GGA-PBE predicts that the point defect Ge$_\text{Ga}$ in tetragonal ordered In$_{0.5}$Ga$_{0.5}$N [P$\bar{4}$m2, No. 115] (under -2% of biaxial strain in the (001) plane, 1 in 8) has an a-axis lattice constant of 3.312 Å, a c lattice constant of 4.967 Å, an average nearest-neighbor distance at the 4-coordinate dopant site of 1.916 Å and a relative change in volume per atom of 0.496 %.
GGA-PBEsol predicts that the neutral point defect v$_\text{Sb}$ (next to 1 Al and 3 Ga) in monoclinic ordered Ga$_{0.4}$Al$_{0.6}$P$_{0.2}$Sb$_{0.8}$ [Cm, No. 8] (30-atom cell, from the pure elements) has a ΔE$_f$ of 2.71 eV.